Simulation summary

At the r2SCAN+rVV10 level, cubic Y₂Ti₂O₇ (100) with a cubic Nb₃Sn (100) overlayer shows a shortest film–substrate distance of 2.05 angstrom and a dipole-induced potential shift at the interface of 0.440 eV.
According to r2SCAN+rVV10, orthorhombic ZnGeN₂ (010) with a cubic Si (110) overlayer, fit 2 has a W_sep of 2.85 J/m², a shortest film–substrate distance of 1.76 angstrom and a dipole-induced potential shift at the interface of 0.282 eV.
According to HSE06 + spin-orbit coupling, the In₀.₁₈₇₅Al₀.₅₆₂₅Ga₀.₂₅Sb/Al₀.₉₃₇₅Ga₀.₀₆₂₅As₀.₀₆₂₅Sb₀.₉₃₇₅ interface, pseudomorphic on GaAs₀.₀₆₂₅Sb₀.₉₃₇₅(001) has a conduction band offset Ec(Al₀.₉₃₇₅Ga₀.₀₆₂₅As₀.₀₆₂₅Sb₀.₉₃₇₅) − Ec(In₀.₁₈₇₅Al₀.₅₆₂₅Ga₀.₂₅Sb) of -0.000106 eV, a valence band offset Ev(In₀.₁₈₇₅Al₀.₅₆₂₅Ga₀.₂₅Sb) − Ev(Al₀.₉₃₇₅Ga₀.₀₆₂₅As₀.₀₆₂₅Sb₀.₉₃₇₅) of 0.265 eV, a calculated energy gap of In₀.₁₈₇₅Al₀.₅₆₂₅Ga₀.₂₅Sb of 1.16 eV and a calculated energy gap of Al₀.₉₃₇₅Ga₀.₀₆₂₅As₀.₀₆₂₅Sb₀.₉₃₇₅ of 1.43 eV.
At the r2SCAN with HSE06 band edges level, VSi2 on CdZnTe2(110) (remark: this method failed a lab check: a barrier's change between two contacts on one III–V crystal; this method failed a lab check: a barrier's change between two nitrides or other such compounds on Si or Ge) shows an electron barrier height of 0.469 eV and a hole barrier height of 1.01 eV.
According to HSE06 + spin-orbit coupling, the Si₁₋ₓGeₓ (x = 0.96875)/Si₁₋ₓGeₓ (x = 0.1875) interface, pseudomorphic on Si(110) has a conduction band offset Ec(Si₀.₈₁₂₅Ge₀.₁₈₇₅) − Ec(Si₀.₀₃₁₂₅Ge₀.₉₆₈₇₅) of -0.104 eV and a calculated energy gap of Si₀.₈₁₂₅Ge₀.₁₈₇₅ of 0.955 eV.
According to r2SCAN, AuSi3 on amorphous ZrO2 (remark: a learned potential made the glass; this method failed a lab check: effective work function on HfO₂) has an effective metal work function of 3.89 eV.
At the r2SCAN+rVV10 with HSE06 band edges level, the Mg (0001)–ML arsenene interface (remark: this method failed a lab check: a barrier's change between two contacts, against spectra) shows an electron barrier height of 0.559 eV and a hole barrier height of 1.55 eV.
According to r2SCAN+rVV10, hexagonal TaSi₂ (0001) with a L10 MnPt (110) overlayer has a W_sep of 3.85 J/m², a shortest film–substrate distance of 2.46 angstrom and a contact potential of 0.183 eV.